Relaxed structures from a DFT study of these cases:
- P on Si's site with added H near the interface of SiO2 on Si(001) (model 3)
- P on Si's site near the interface of SiO2 on Si(001) (model 3)

They can include metastable forms and reference structures, such as a clean host or a free molecule. Learned potentials proposed many of the starting structures, and made any amorphous part.

A periodic cell (H7O69PSi132), relaxed in r2SCAN:
209
Lattice="10.8886 0 0 0 10.8886 0 0.5359 0.1607 30.0152" pbc="T T T"
O 2.815 8.214 0.148
O 8.31 2.729 0.246
Si 4.384 4.092 0.621
Si 1.67 7.119 0.611
Si 3.937 9.334 0.621
Si 1.281 1.279 0.681
Si 9.145 9.093 0.742
Si 7.25 1.577 0.773
Si 7.444 7.391 0.766
Si 9.421 3.787 0.86
Si 2.817 5.418 1.837
Si 5.572 8.228 1.939
Si 2.829 0.056 1.956
Si 5.659 2.771 2.049
Si 8.305 5.536 1.972
Si 0.091 8.216 1.972
Si 8.304 10.855 2.08
Si 0.042 2.61 2.162
Si 4.208 6.783 3.25
Si 4.212 1.404 3.327
Si 1.473 4.101 3.303
Si 1.445 9.596 3.334
Si 6.955 4.185 3.388
Si 9.699 6.811 3.375
Si 6.833 9.593 3.396
Si 9.619 1.28 3.512
Si 2.838 8.179 4.619
Si 2.841 2.768 4.681
Si 8.276 2.764 4.739
Si 0.149 5.452 4.722
Si 5.539 5.498 4.713
Si 8.266 8.198 4.679
Si 5.522 0.066 4.755
Si 0.133 10.871 4.809
Si 1.499 6.848 6.047
Si 4.156 9.548 6.045
Si 1.482 1.412 6.077
Si 6.896 1.429 6.095
Si 4.186 4.132 6.064
Si 9.658 4.106 6.08
Si 6.907 6.862 6.064
Si 9.61 9.529 6.1
Si 8.266 0.052 7.437
Si 5.543 2.791 7.437
Si 11.005 2.755 7.448
Si 2.839 5.499 7.433
Si 8.274 5.483 7.401
Si 5.537 8.224 7.421
Si 10.998 8.18 7.419
Si 2.82 10.922 7.417
Si 4.172 1.419 8.757
Si 9.625 1.409 8.813
Si 1.475 4.128 8.787
Si 6.918 4.15 8.787
Si 9.634 6.827 8.768
Si 4.19 6.869 8.806
Si 1.445 9.572 8.774
Si 6.881 9.599 8.788
Si 5.515 0.098 10.13
Si 2.842 2.773 10.141
Si 10.988 5.472 10.13
Si 8.258 8.203 10.091
Si 8.263 2.795 10.165
Si 5.567 5.509 10.154
Si 2.807 8.241 10.151
Si 10.994 10.928 10.155
Si 1.488 1.411 11.5
Si 6.84 1.474 11.506
Si 4.206 4.141 11.505
Si 9.647 4.144 11.532
Si 1.449 6.833 11.479
Si 6.925 6.881 11.509
Si 9.592 9.55 11.458
Si 4.147 9.656 11.496
Si 8.187 10.924 12.745
Si 11.036 2.767 12.849
Si 2.852 5.507 12.836
Si 10.923 8.152 12.807
Si 5.536 8.299 12.783
Si 2.817 0.102 12.94
Si 8.288 5.523 12.892
Si 5.522 2.837 12.96
Si 9.565 1.365 14.036
Si 4.2 6.958 14.131
Si 1.388 9.501 14.114
Si 1.536 4.128 14.213
Si 6.843 9.649 14.185
Si 6.921 4.237 14.304
Si 9.614 6.872 14.308
Si 4.165 1.489 14.379
Si 10.826 10.793 15.378
Si 8.338 2.744 15.471
Si 2.77 8.229 15.498
Si 11.059 5.461 15.566
Si 5.689 5.861 15.565
Si 8.165 8.297 15.561
Si 5.563 0.106 15.669
Si 3.035 3.072 15.763
O 1.015 0.923 16.089
Si 10.069 3.694 16.724
Si 7.251 1.264 16.922
Si 4.215 4.737 16.899
Si 1.741 6.623 16.882
Si 4.058 9.612 16.855
Si 9.326 9.804 16.912
P 6.963 7.074 17.006
Si 0.79 2.052 17.228
O 2.299 2.67 17.23
O 8.328 0.124 17.432
O 2.972 5.683 17.437
H 3.195 10.471 17.719
H 9.575 4.085 18.055
O 6.793 2.17 18.204
O 5.046 4.161 18.176
O 0.979 7.254 18.173
Si 5.508 8.425 18.212
O 9.898 9.028 18.242
O 11.2 1.24 18.545
Si 6.314 3.533 18.953
Si 10.55 7.727 18.976
O 7.496 4.627 19.146
O 9.469 6.526 19.075
O 6.143 9.689 19.088
O 4.921 7.391 19.348
Si 8.757 5.324 19.926
Si 10.948 1.231 20.136
H 9.745 4.305 20.265
O 5.804 3.105 20.413
O 11.066 8.17 20.447
O 9.361 1.176 20.5
O 4.755 0.672 20.597
Si 5.759 10.289 20.562
O 0.702 2.587 20.686
O 0.739 10.781 20.765
Si 4.732 7.527 20.961
O 3.275 2.758 21.1
Si 4.763 2.178 21.217
O 8.238 6.013 21.3
O 3.205 7.153 21.35
O 7.098 10.828 21.254
O 1.729 4.898 21.353
O 5.062 9.065 21.371
Si 10.971 9.451 21.425
Si 8.617 0.255 21.616
Si 1.828 3.282 21.596
O 5.719 6.531 21.748
O 9.401 9.734 21.708
Si 2.455 6.035 22.243
Si 7.073 5.956 22.405
O 5.292 2.247 22.753
O 0.804 9.148 22.833
O 6.875 4.423 22.885
O 8.675 1.013 23.034
O 1.488 2.843 23.108
O 3.581 5.243 23.1
O 1.432 6.681 23.308
Si 6.106 3.269 23.718
O 7.483 6.898 23.66
H 1.827 3.336 23.863
Si 0.653 7.957 23.918
O 9.995 7.566 24.125
Si 8.114 1.128 24.537
O 7.125 2.402 24.62
Si 3.887 5.041 24.663
O 5.106 4.003 24.753
Si 8.604 7.131 24.802
O 7.324 10.648 24.925
O 2.564 4.336 25.294
O 4.205 6.468 25.334
O 1.267 8.421 25.329
O 9.376 1.399 25.511
O 8.794 5.711 25.569
O 5.558 8.739 25.745
H 2.748 10.446 25.703
O 8.116 8.295 25.834
Si 6.995 9.466 25.985
O 0.768 2.672 26.202
Si 4.623 7.592 26.423
Si 2.123 9.308 26.385
Si 2.035 3.575 26.622
Si 10.177 2.18 26.669
O 3.288 8.324 26.982
O 9.363 3.531 27.067
Si 9.021 5.12 27.054
O 3.211 2.642 27.207
O 5.4 4.139 27.435
O 1.14 9.88 27.545
O 6.976 10.163 27.453
O 5.449 6.813 27.588
O 5.405 1.43 27.725
O 1.696 4.716 27.702
O 10.25 5.977 27.697
O 10.383 1.11 27.872
O 7.675 5.36 27.907
Si 4.62 2.819 27.974
Si 6.087 5.43 28.148
Si 6.173 0.221 28.492
Si 0.622 5.511 28.602
Si 11.065 10.692 28.562
O 9.946 9.684 29.171
O 1.397 6.747 29.292
H 7.69 7.332 29.346
O 5.103 10.19 29.29
O 7.221 0.928 29.489
O 4.393 3.118 29.557
H 2.311 2.374 29.678
O 10.924 4.472 29.676
O 5.794 5.335 29.745
O 0.995 0.28 29.871

A periodic cell (H7O69PSi132), relaxed in r2SCAN:
209
Lattice="10.8886 0 0 0 10.8886 0 0.5359 0.1607 30.0152" pbc="T T T"
O 2.81 8.197 0.143
O 8.318 2.708 0.237
Si 4.401 4.111 0.63
Si 1.654 7.105 0.6
Si 3.932 9.317 0.619
Si 1.29 1.295 0.713
Si 9.141 9.108 0.743
Si 7.248 1.566 0.771
Si 9.43 3.781 0.821
Si 7.451 7.387 0.765
Si 2.817 5.415 1.844
Si 5.575 8.216 1.942
Si 2.832 0.04 1.964
Si 8.322 5.525 1.962
Si 0.09 8.212 1.967
Si 5.675 2.776 2.055
Si 8.298 10.851 2.098
Si 0.041 2.626 2.169
Si 4.225 1.392 3.329
Si 1.485 4.093 3.321
Si 4.218 6.769 3.263
Si 1.455 9.575 3.344
Si 6.982 4.172 3.398
Si 9.71 6.796 3.376
Si 6.837 9.572 3.411
Si 9.628 1.276 3.519
Si 2.848 8.161 4.638
Si 2.852 2.744 4.695
Si 0.158 5.44 4.737
Si 5.556 5.476 4.725
Si 8.275 8.172 4.694
Si 5.527 0.048 4.769
Si 8.29 2.747 4.761
Si 0.142 10.854 4.817
Si 1.499 1.382 6.098
Si 6.91 1.402 6.113
Si 4.205 4.103 6.079
Si 9.678 4.083 6.105
Si 1.512 6.823 6.069
Si 6.924 6.831 6.091
Si 4.168 9.525 6.069
Si 9.625 9.503 6.113
Si 2.854 5.465 7.449
Si 8.296 5.451 7.436
Si 5.549 8.193 7.446
Si 11.012 8.153 7.443
Si 0.133 2.721 7.473
Si 5.557 2.757 7.461
Si 2.831 10.89 7.452
Si 8.278 10.907 7.454
Si 4.194 1.382 8.794
Si 9.644 1.361 8.837
Si 1.498 4.091 8.813
Si 6.939 4.104 8.818
Si 4.2 6.83 8.831
Si 9.662 6.794 8.808
Si 1.46 9.531 8.815
Si 6.903 9.56 8.813
Si 8.284 8.175 10.128
Si 2.861 2.735 10.176
Si 8.283 2.737 10.197
Si 11.03 5.439 10.171
Si 5.583 5.467 10.173
Si 2.811 8.181 10.196
Si 5.537 10.937 10.167
Si 10.994 10.871 10.196
Si 1.502 1.357 11.52
Si 4.239 4.099 11.539
Si 9.67 4.1 11.545
Si 6.949 6.832 11.525
Si 9.636 9.468 11.534
Si 4.165 9.597 11.529
Si 6.872 1.403 11.558
Si 1.452 6.807 11.569
Si 5.568 8.239 12.817
Si 8.227 10.851 12.813
Si 11.053 2.721 12.863
Si 8.283 5.447 12.891
Si 2.903 5.467 12.89
Si 10.814 7.973 12.941
Si 5.547 2.78 12.994
Si 2.808 10.912 12.963
Si 9.6 1.327 14.084
Si 1.357 9.394 14.085
Si 1.576 4.06 14.221
Si 4.262 6.925 14.219
Si 6.97 4.159 14.343
Si 6.847 9.574 14.257
Si 4.175 1.419 14.372
Si 9.398 6.545 14.647
Si 10.876 10.74 15.378
Si 8.397 2.706 15.541
Si 2.764 8.195 15.511
Si 11.147 5.337 15.638
Si 3.053 2.993 15.741
H 8.515 5.675 15.691
Si 5.756 5.762 15.656
Si 8.184 8.274 15.692
Si 5.568 10.948 15.681
O 1.093 0.816 16.12
Si 10.148 3.602 16.826
Si 7.266 1.197 16.921
Si 4.188 4.665 16.89
Si 1.781 6.575 16.899
Si 3.996 9.633 16.86
Si 9.372 9.815 16.938
Si 0.857 1.959 17.245
O 2.364 2.587 17.233
P 6.853 7.171 17.257
O 8.351 0.096 17.489
O 3.022 5.664 17.479
H 3.146 10.515 17.709
O 6.724 2.035 18.219
O 4.945 4.017 18.177
H 9.742 3.958 18.205
O 1.041 7.238 18.197
O 9.978 9.065 18.272
Si 5.338 8.527 18.368
O 0.387 1.158 18.574
O 7.491 4.532 18.794
O 9.482 6.509 18.848
Si 6.274 3.439 18.864
Si 10.589 7.716 18.936
Si 7.945 6.058 19.084
O 6.01 9.778 19.206
O 4.793 7.482 19.513
Si 10.959 1.179 20.149
O 5.88 3.177 20.394
O 9.362 1.118 20.491
O 10.995 8.076 20.459
O 4.735 0.81 20.703
O 0.695 2.543 20.716
O 7.668 6.347 20.662
Si 5.675 10.389 20.685
O 0.726 10.711 20.766
O 3.29 2.94 21.015
Si 4.553 7.662 21.12
Si 4.765 2.348 21.221
O 7.068 10.825 21.344
O 1.604 4.92 21.416
Si 10.945 9.385 21.416
O 3.035 7.231 21.458
O 4.884 9.211 21.484
Si 8.617 0.217 21.626
Si 1.815 3.303 21.586
O 9.375 9.68 21.702
O 5.523 6.714 21.987
Si 7.014 6.127 22.151
Si 2.35 6.038 22.317
O 6.995 4.57 22.614
O 5.265 2.504 22.756
O 0.826 9.105 22.797
O 8.738 0.972 23.039
O 1.585 2.785 23.095
O 3.515 5.231 23.1
O 7.759 6.97 23.314
O 1.379 6.648 23.448
Si 6.236 3.504 23.591
H 2.031 3.213 23.834
Si 0.698 8.013 23.978
O 10.053 7.693 24.275
O 7.25 2.586 24.447
Si 8.107 1.212 24.499
Si 3.944 5.115 24.647
O 5.364 4.356 24.656
Si 8.593 7.206 24.687
O 7.187 10.816 24.915
O 2.766 4.21 25.308
O 4.067 6.573 25.317
O 1.384 8.574 25.307
O 9.346 1.419 25.514
O 8.685 5.802 25.506
O 7.966 8.373 25.629
O 5.449 8.828 25.713
Si 6.893 9.559 25.91
H 2.835 10.575 25.853
O 0.773 2.695 26.151
Si 4.563 7.655 26.421
Si 2.16 9.418 26.449
Si 10.174 2.229 26.636
Si 2.051 3.568 26.611
O 9.36 3.599 26.964
Si 8.972 5.178 26.978
O 3.272 8.389 27.07
O 3.135 2.61 27.326
O 5.307 4.144 27.413
O 6.944 10.174 27.415
O 5.429 6.824 27.519
O 1.65 4.78 27.591
O 1.107 9.948 27.559
O 5.388 1.435 27.73
O 10.2 6.022 27.65
O 7.622 5.346 27.843
O 10.372 1.188 27.868
Si 4.585 2.809 28.009
Si 6.036 5.434 28.101
Si 6.161 0.219 28.487
Si 0.581 5.528 28.544
Si 11.034 10.765 28.575
O 9.919 9.748 29.179
O 1.369 6.73 29.282
H 7.698 7.313 29.346
O 5.101 10.178 29.288
O 7.217 0.916 29.484
O 4.427 3.103 29.595
O 10.893 4.451 29.592
H 2.346 2.399 29.735
O 5.763 5.354 29.702
O 0.968 0.34 29.882

A periodic cell (H7O69PSi132), relaxed in r2SCAN:
209
Lattice="10.8886 0 0 0 10.8886 0 0.5359 0.1607 30.0152" pbc="T T T"
O 2.82 8.205 0.145
O 8.314 2.72 0.242
Si 4.388 4.085 0.618
Si 1.674 7.111 0.609
Si 3.942 9.324 0.619
Si 1.286 1.269 0.679
Si 9.149 9.084 0.738
Si 7.253 1.568 0.768
Si 7.447 7.382 0.763
Si 9.426 3.779 0.855
Si 2.822 5.41 1.834
Si 5.577 8.218 1.937
Si 2.834 0.048 1.954
Si 5.663 2.762 2.045
Si 8.309 5.527 1.968
Si 0.094 8.207 1.968
Si 8.307 10.846 2.076
Si 0.047 2.603 2.158
Si 4.211 6.775 3.247
Si 4.216 1.396 3.324
Si 1.478 4.094 3.299
Si 1.449 9.588 3.331
Si 6.959 4.176 3.383
Si 9.703 6.802 3.371
Si 6.837 9.584 3.392
Si 9.622 1.273 3.506
Si 2.841 8.171 4.616
Si 2.844 2.76 4.678
Si 8.28 2.755 4.735
Si 0.153 5.444 4.718
Si 5.542 5.489 4.708
Si 8.27 8.19 4.676
Si 5.525 0.057 4.751
Si 0.135 10.864 4.805
Si 1.501 6.84 6.044
Si 4.158 9.54 6.042
Si 1.483 1.406 6.073
Si 6.899 1.421 6.091
Si 4.188 4.124 6.06
Si 9.662 4.098 6.076
Si 6.909 6.852 6.059
Si 9.613 9.522 6.096
Si 8.268 0.044 7.433
Si 11.007 2.748 7.448
Si 5.544 2.781 7.431
Si 2.841 5.491 7.429
Si 8.278 5.474 7.394
Si 5.54 8.215 7.417
Si 11 8.173 7.414
Si 2.82 10.915 7.412
Si 4.17 1.413 8.752
Si 9.626 1.4 8.812
Si 1.478 4.123 8.787
Si 6.921 4.14 8.778
Si 9.635 6.82 8.761
Si 4.193 6.86 8.802
Si 1.446 9.565 8.771
Si 6.883 9.59 8.783
Si 5.512 0.089 10.121
Si 2.845 2.766 10.141
Si 5.571 5.497 10.144
Si 10.987 5.47 10.126
Si 2.81 8.234 10.146
Si 8.262 8.195 10.086
Si 8.261 2.786 10.162
Si 10.996 10.919 10.153
Si 1.483 1.407 11.496
Si 6.832 1.462 11.499
Si 4.217 4.134 11.501
Si 9.65 4.134 11.523
Si 1.452 6.831 11.476
Si 6.928 6.869 11.499
Si 9.594 9.54 11.458
Si 4.145 9.652 11.494
Si 8.193 10.927 12.735
Si 11.03 2.758 12.847
Si 2.839 5.483 12.821
Si 10.933 8.153 12.814
Si 5.536 8.284 12.771
Si 2.816 0.102 12.937
Si 8.29 5.514 12.882
Si 5.522 2.821 12.964
Si 9.536 1.387 14.038
Si 4.169 6.957 14.103
Si 1.383 9.52 14.126
Si 1.516 4.126 14.21
Si 6.836 9.652 14.163
Si 6.973 4.178 14.297
Si 9.665 6.813 14.298
Si 4.147 1.489 14.387
Si 10.829 10.85 15.375
Si 8.442 2.798 15.545
Si 5.623 5.755 15.478
Si 2.739 8.207 15.495
Si 8.267 8.338 15.479
Si 11.017 5.355 15.61
Si 5.577 0.12 15.657
Si 2.976 3.059 15.778
O 0.949 1.045 16.068
P 6.788 7.241 16.806
Si 4.011 9.65 16.804
Si 7.266 1.298 16.901
Si 4.172 4.709 16.915
Si 1.694 6.589 16.864
Si 9.349 9.846 16.917
Si 9.913 3.858 17.047
Si 0.657 2.174 17.227
O 2.205 2.744 17.238
O 8.297 0.114 17.429
O 2.97 5.708 17.435
H 7.549 6.395 17.633
H 3.154 10.518 17.664
O 6.757 2.167 18.194
O 5.029 4.18 18.195
O 0.945 7.239 18.161
O 9.882 9.037 18.24
Si 5.4 8.525 18.255
O 11.168 1.223 18.51
Si 6.298 3.527 18.954
Si 10.527 7.73 18.968
O 7.46 4.651 19.137
O 9.4 6.566 19.065
O 6.083 9.753 19.106
O 4.948 7.41 19.356
Si 8.785 5.279 19.882
Si 10.941 1.238 20.099
H 9.79 4.272 20.184
O 5.81 3.088 20.419
O 11.049 8.169 20.438
O 9.361 1.199 20.507
O 0.718 2.588 20.647
Si 5.748 10.315 20.611
O 4.72 0.671 20.664
O 0.727 10.784 20.738
Si 4.77 7.517 20.983
O 3.279 2.793 21.113
Si 4.755 2.194 21.244
O 8.293 5.926 21.296
O 7.099 10.859 21.261
O 1.724 4.913 21.351
O 3.242 7.145 21.353
O 5.1 9.052 21.403
Si 10.963 9.46 21.408
Si 8.624 0.277 21.621
Si 1.815 3.294 21.58
O 5.772 6.506 21.72
O 9.395 9.748 21.702
Si 2.469 6.036 22.241
Si 7.122 5.923 22.392
O 5.285 2.26 22.777
O 0.804 9.158 22.812
O 6.894 4.406 22.904
O 8.679 1.024 23.044
O 1.452 2.852 23.088
O 3.591 5.236 23.097
O 1.46 6.701 23.306
O 7.525 6.89 23.63
Si 6.112 3.268 23.743
H 1.802 3.331 23.847
Si 0.672 7.976 23.908
O 10.021 7.57 24.134
Si 8.116 1.123 24.547
O 7.121 2.391 24.645
Si 3.885 5.04 24.664
O 5.115 4.015 24.77
Si 8.625 7.127 24.792
O 7.327 10.638 24.919
O 2.563 4.327 25.285
O 4.19 6.47 25.332
O 1.293 8.455 25.31
O 9.377 1.386 25.524
O 8.807 5.706 25.561
O 5.562 8.727 25.74
H 2.775 10.469 25.729
O 8.12 8.285 25.822
Si 6.999 9.455 25.979
O 0.772 2.663 26.201
Si 4.622 7.588 26.423
Si 2.138 9.324 26.387
Si 2.039 3.568 26.616
Si 10.181 2.175 26.675
Si 9.027 5.118 27.048
O 3.294 8.329 26.986
O 9.368 3.529 27.065
O 3.217 2.638 27.2
O 5.411 4.127 27.436
O 6.979 10.152 27.447
O 1.144 9.883 27.543
O 5.447 6.802 27.583
O 5.405 1.418 27.724
O 1.7 4.71 27.696
O 10.256 5.974 27.693
O 10.388 1.11 27.882
O 7.679 5.362 27.897
Si 4.624 2.81 27.972
Si 6.091 5.423 28.145
Si 6.178 0.21 28.488
Si 0.627 5.505 28.598
Si 11.067 10.687 28.566
O 9.948 9.676 29.168
O 1.403 6.738 29.289
H 7.693 7.325 29.343
O 5.11 10.179 29.288
O 7.227 0.92 29.482
O 4.393 3.112 29.554
H 2.314 2.357 29.668
O 10.927 4.464 29.669
O 5.801 5.327 29.742
O 0.995 0.266 29.878

A periodic cell (H7O69PSi132), relaxed in r2SCAN:
209
Lattice="10.8886 0 0 0 10.8886 0 0.5359 0.1607 30.0152" pbc="T T T"
O 8.327 2.693 0.247
O 2.813 8.181 0.16
Si 1.659 7.09 0.615
Si 3.93 9.306 0.632
Si 1.281 1.268 0.73
Si 4.385 4.101 0.651
Si 9.131 9.083 0.732
Si 7.247 1.56 0.776
Si 9.446 3.757 0.834
Si 7.446 7.36 0.757
Si 2.806 5.397 1.858
Si 5.574 8.19 1.937
Si 2.827 0.016 1.977
Si 8.322 5.501 1.955
Si 0.079 8.191 1.963
Si 5.667 2.755 2.057
Si 8.289 10.825 2.087
Si 0.045 2.602 2.186
Si 4.224 1.365 3.331
Si 1.483 4.069 3.331
Si 4.214 6.744 3.255
Si 1.447 9.545 3.342
Si 6.982 4.143 3.387
Si 9.707 6.769 3.372
Si 6.835 9.543 3.405
Si 9.623 1.239 3.51
Si 2.84 8.125 4.627
Si 2.848 2.713 4.692
Si 8.281 2.708 4.746
Si 0.149 5.409 4.737
Si 5.546 5.439 4.702
Si 8.267 8.138 4.687
Si 0.132 10.817 4.807
Si 5.523 10.901 4.763
Si 1.49 1.344 6.079
Si 6.909 1.363 6.104
Si 9.665 4.041 6.088
Si 4.205 4.069 6.067
Si 1.51 6.789 6.061
Si 6.906 6.783 6.063
Si 4.161 9.483 6.052
Si 9.621 9.466 6.103
Si 5.552 2.717 7.444
Si 2.852 5.426 7.436
Si 8.265 5.398 7.406
Si 5.536 8.136 7.419
Si 11.004 8.114 7.43
Si 2.817 10.844 7.423
Si 8.274 10.862 7.444
Si 11.008 2.676 7.45
Si 4.186 1.327 8.751
Si 9.641 1.319 8.827
Si 1.487 4.044 8.776
Si 6.93 4.051 8.813
Si 9.626 6.746 8.754
Si 4.196 6.785 8.825
Si 1.454 9.493 8.797
Si 6.898 9.488 8.776
Si 2.845 2.672 10.123
Si 10.972 5.378 10.093
Si 8.27 8.107 10.107
Si 5.524 10.856 10.098
Si 8.271 2.675 10.194
Si 5.58 5.419 10.169
Si 2.806 8.15 10.178
Si 10.997 10.834 10.187
Si 1.509 1.319 11.51
Si 6.863 1.272 11.495
Si 4.212 4.023 11.48
Si 9.674 4.048 11.526
Si 1.392 6.738 11.459
Si 6.95 6.779 11.533
Si 9.602 9.438 11.499
Si 4.177 9.559 11.511
Si 2.781 5.377 12.746
Si 5.559 8.194 12.809
Si 8.192 10.755 12.833
Si 5.52 2.627 12.868
Si 11.051 2.671 12.855
Si 8.322 5.404 12.902
Si 10.908 8.038 12.872
Si 2.839 10.893 12.949
Si 9.604 1.249 14.049
Si 4.116 6.809 13.989
Si 6.95 3.959 14.143
Si 1.423 9.4 14.134
Si 1.548 4.04 14.216
Si 6.854 9.465 14.329
Si 4.192 1.383 14.387
Si 9.603 6.74 14.407
H 6.74 6.669 15.149
Si 5.691 5.61 15.184
Si 10.891 10.723 15.399
Si 8.388 2.635 15.477
Si 2.853 8.13 15.475
Si 11.125 5.382 15.617
Si 3.104 3.035 15.741
Si 5.599 10.923 15.715
Si 8.196 8.138 15.81
O 1.077 0.852 16.118
Si 10.104 3.624 16.752
Si 4.353 4.729 16.82
Si 1.851 6.569 16.893
Si 4.111 9.52 16.875
Si 9.41 9.75 16.95
Si 7.313 1.186 16.961
Si 0.853 2.015 17.223
O 2.358 2.651 17.205
O 3.131 5.668 17.401
O 8.383 10.933 17.483
P 7.024 7.249 17.633
H 3.16 10.371 17.65
H 9.648 3.989 18.107
O 5.19 4.147 18.077
O 6.889 2.12 18.24
O 1.168 7.227 18.22
O 10.1 9.038 18.26
Si 5.493 8.582 18.492
O 0.374 1.261 18.574
Si 6.428 3.529 18.9
O 7.649 4.602 19.026
O 9.682 6.481 19.039
Si 10.732 7.73 18.989
Si 8.105 6.154 19.288
O 5.932 9.962 19.281
O 4.855 7.593 19.64
Si 10.968 1.314 20.158
O 5.877 3.218 20.373
O 9.377 1.257 20.524
O 11.167 8.205 20.473
O 0.704 2.701 20.67
O 4.673 0.892 20.819
Si 5.663 10.511 20.782
O 0.748 10.865 20.805
O 7.834 6.437 20.866
O 3.294 3.086 20.992
Si 4.748 2.456 21.233
Si 4.631 7.759 21.238
O 1.625 5.066 21.42
Si 10.982 9.509 21.415
O 7.072 10.996 21.38
Si 8.639 0.31 21.628
Si 1.819 3.443 21.562
O 3.103 7.355 21.566
O 4.98 9.299 21.628
O 9.385 9.759 21.601
O 5.583 6.769 22.081
Si 7.076 6.194 22.281
Si 2.374 6.149 22.36
O 7.048 4.626 22.706
O 5.235 2.631 22.768
O 0.778 9.236 22.842
O 8.8 0.975 23.087
O 1.568 2.895 23.058
O 3.506 5.295 23.145
O 1.381 6.762 23.468
O 7.768 7.043 23.466
Si 6.244 3.556 23.634
H 2.027 3.287 23.808
Si 0.712 8.127 24.01
O 10.089 7.782 24.387
Si 8.106 1.212 24.519
O 7.226 2.572 24.456
O 5.374 4.405 24.706
Si 3.94 5.139 24.684
Si 8.642 7.259 24.805
O 7.198 10.802 24.921
O 2.769 4.2 25.314
O 1.458 8.692 25.306
O 4.031 6.583 25.387
O 9.311 1.428 25.573
O 8.747 5.83 25.577
O 5.476 8.811 25.723
O 8.01 8.4 25.77
Si 6.902 9.569 25.944
H 2.899 10.667 25.96
O 0.757 2.686 26.146
Si 4.569 7.672 26.459
Si 2.208 9.488 26.492
Si 2.029 3.569 26.606
Si 10.167 2.233 26.67
O 9.377 3.609 27.023
Si 8.972 5.182 27.043
O 3.302 8.441 27.113
O 3.097 2.618 27.351
O 5.261 4.161 27.442
O 6.917 10.207 27.436
O 1.609 4.794 27.561
O 5.427 6.84 27.564
O 1.129 9.973 27.598
O 5.352 1.452 27.75
O 10.163 6.033 27.766
O 10.382 1.198 27.906
O 7.594 5.322 27.865
Si 4.545 2.821 28.03
Si 6.013 5.437 28.129
Si 6.132 0.24 28.504
Si 0.583 5.515 28.576
Si 11.026 10.762 28.602
O 9.907 9.727 29.17
O 1.393 6.71 29.296
H 7.689 7.289 29.34
O 5.084 10.192 29.309
O 7.199 0.935 29.488
O 4.389 3.105 29.618
O 10.948 4.413 29.628
H 2.329 2.341 29.721
O 5.749 5.347 29.732
O 0.921 0.31 29.943
